DFT results

According to LAK on r²SCAN geometries, an O atom (bonded to 2 In, 1 Ga and 1 Zn; 3.20 Å from the defect) at an O vacancy (charge 0; the missing O was bonded to 2 In and 1 Zn; nearest metals In at 1.7 Å, In at 2.0 Å, Zn at 2.6 Å, Ga at 3.4 Å and Ga at 3.7 Å) in amorphous InGaZnO4 (a-InGaZnO4) (remark: such values missed their lab check; a learned potential made the glass) has a quadrupole coupling C_Q of ¹⁷O of -1.77 MHz.